HISS run on monoclinic HfO2 (P21/c), S on O's site, on the O site with 3 Hf neighbours at a mean 2.08 Å, net spin 0 μB at charge +6 and 1 μB at charge +5, in a metastable form at charge +6 (remark: it has rearranged away from the named sites; the same atoms are lower as another defect; one charge is never the lowest (negative U); an unsure charge correction; such values missed their lab check) finished: vertical emission energy for recombination of a conduction band electron with the defect in charge state +6 = 2.07 eV